Q: What does r2SCAN+U fit to orders, mean field give for Cd2Mn3O8 (space group No. 12)?
A: The T_C^MFA (total-energy mapping) is 96 K.

Q: What does r2SCAN+U fit to orders, mean field give for vanadium(III) oxyfluoride (space group No. 8) (transition: Curie)?
A: The T_C^MFA (total-energy mapping) is 399 K.